Calculated properties

Within r²SCAN, Sc2TeO6 in P321, #150 is found to have a net spin moment of 0.0 μ_B/atom. double perovskite Sr2YOsO6 was studied in r²SCAN, where its net spin moment equals 0.0 μ_B/atom. CaPb2Sb2 in R-3m, #166 was studied in r²SCAN+rVV10, where its net spin moment equals 0.0 μ_B/atom. Within r²SCAN, ZrV in Fd-3m is found to have a net spin moment of 0.0 μ_B/atom. Mg8V5O16 in C2/m, #12 was studied in r²SCAN, where its net spin moment equals 0.0 μ_B/atom. Hf3ZrC4 in Pm-3m, #221 was studied in r²SCAN, where its net spin moment equals 0.0 μ_B/atom. Within r²SCAN+rVV10, VTe4 in P4/mcc, #124 is found to have a net spin moment of 0.0 μ_B/atom. Li4BaAs2 in R-3m, #166 was studied in r²SCAN+rVV10, where its net spin moment equals 0.0 μ_B/atom.